DFT results

Calculations on the (221) surface plane of C₂N₃Sc₈ (No. 12) with r2SCAN yield a surface energy of 1.2 J/m2.

With r2SCAN, we obtain for the (111) surface plane of B₆Ce₂Ni₂₁ (No. 225) (nonmagnetic calculation) a surface energy of 2.0 J/m2.

Calculations on the (113̄) surface plane of CrGeO₂ (No. 166) with r2SCAN yield a surface energy of 0.9 J/m2.

Calculations on the (010) surface plane of Sc₅Sn (No. 65) with r2SCAN yield a surface energy of 1.1 J/m2.

Calculations on the (012) surface plane of RhSiTa (No. 62) with r2SCAN yield a surface energy of 2.7 J/m2.

Calculations on the (101̄) surface plane of Na₃O₆SbZn₂ (No. 12) with r2SCAN yield a surface energy of 0.8 J/m2.

With r2SCAN, we obtain for the (110) surface plane of AlHf₂Nb (No. 63) a surface energy of 2.0 J/m2.

Calculations on the (150) surface plane of CoMgSm (No. 63) with r2SCAN yield a surface energy of 1.0 J/m2.

With r²SCAN+rVV10, we obtain for the (131) surface plane of AsGeY₂ (No. 63) a surface energy of 1.2 J/m2.

With r2SCAN, we obtain for the (202̄1) surface plane of As₂Hf₃Ru₃Si (No. 189) a surface energy of 1.8 J/m2.

With r2SCAN, we obtain for the (101) surface plane of C₁₂Cd₁₁KN₂₄ (No. 12) a surface energy of 0.4 J/m2.

Calculations on the (111) surface of Ga2SnS (I-42d) with r2SCAN (remark: may be polar) yield a surface energy of 0.6 J/m2.

With r2SCAN, we obtain for the (102) surface of V3Si2O8 (P21/c) a surface energy of 1.0 J/m2.

Calculations on the (110) surface plane of Bi₆O₃₆ScY₁₇ (No. 1) with r2SCAN yield a surface energy of 1.0 J/m2.

Calculations on the (112) surface plane of Si₁₀TaV₂W₂ (No. 139) with r2SCAN yield a surface energy of 2.3 J/m2.

With r2SCAN, we obtain for the (100) surface plane of SeTe₂Zn₃ (No. 44) a surface energy of 0.3 J/m2.

Calculations on the (100) surface plane of ordered ZnTe₀.₂Se₀.₈ (No. 82) with r2SCAN yield a surface energy of 0.5 J/m2.

Calculations on the (111) surface plane of CaCu₃Mn₂O₁₂Ru₂ (No. 201) with r2SCAN yield a surface energy of 1.7 J/m2.

With r2SCAN, we obtain for the (100) surface plane of CoGeV (No. 62) a surface energy of 2.0 J/m2.

Calculations on the (001) surface of In3AlAs4 (I-42m) with r2SCAN yield a surface energy of 0.8 J/m2.

With r2SCAN, we obtain for the (312̄) surface plane of InPd₆Pt (No. 12) a surface energy of 1.5 J/m2.

Calculations on the (213) surface of Rb3Ta(O2)4 (I-42m) with r2SCAN (remark: may be polar) yield a surface energy of 0.4 J/m2.

With r²SCAN+rVV10, we obtain for the (1̄11) surface plane of Ga₃N₂₀NiO₅₆ (No. 1) a surface energy of 0.2 J/m2.

Calculations on the (001) surface plane of HHf₂Sb₂ (No. 115) with r2SCAN yield a surface energy of 0.2 J/m2.

Calculations on the (105) surface plane of AgKSn₃ (No. 107) with r²SCAN+rVV10 yield a surface energy of 0.6 J/m2.

With r²SCAN+rVV10, we obtain for the (110) surface plane of BiGe₂La₄ (No. 122) a surface energy of 1.0 J/m2.

Calculations on the (111) surface plane of monoclinic FeNbO₄ (No. 13) with r2SCAN yield a surface energy of 0.9 J/m2.

Calculations on the (001) surface plane of Cu₃GaIn₂Se₆ (No. 5) with r2SCAN yield a surface energy of 0.4 J/m2.

Calculations on the (101̄1) surface plane of C₃GaNb₂Ti₂ (No. 194) with r2SCAN yield a surface energy of 2.2 J/m2.

Calculations on the (100) surface plane of InMg₅Sc₂ (No. 38) with r2SCAN yield a surface energy of 0.9 J/m2.

Calculations on the (110) surface plane of FeGaMn₂N (No. 12) with r2SCAN yield a surface energy of 1.3 J/m2.

With r2SCAN, we obtain for the (21-1) surface of La2(CN2)3 (C2/c) a surface energy of 0.5 J/m2.